HfGeO4 [Pmmm]
functional: DFT-PBEsol
formation energy: -2.61 eV per atom

In3AlAs2P2 [Fmm2]
functional: SCAN
remark: doubtful: it includes the strain energy of another functional's geometry
formation energy: -0.41 eV per atom

MgAgAlTe3 [Cm]
functional: SCAN
remark: doubtful: it includes the strain energy of another functional's geometry
formation energy: -0.56 eV per atom

MnCr3Al2B4 [Cm]
functional: DFT (r2SCAN)
formation energy: -0.39 eV per atom

AlSc4Zr [P4/mmm]
functional: rMS-RPBEl
formation energy: -0.14 eV per atom

Bi4Se4ICl3 [Cm]
functional: r2SCAN+D3(BJ)
formation energy: -0.74 eV per atom

Cs4TlBr5 [I4]
functional: DFT (LDA)
remark: doubtful: it includes the strain energy of another functional's geometry
formation energy: -1.80 eV per atom

CuIrS2 [R-3m]
functional: PET-OMat-S (machine-learned potential)
formation energy: -0.29 eV per atom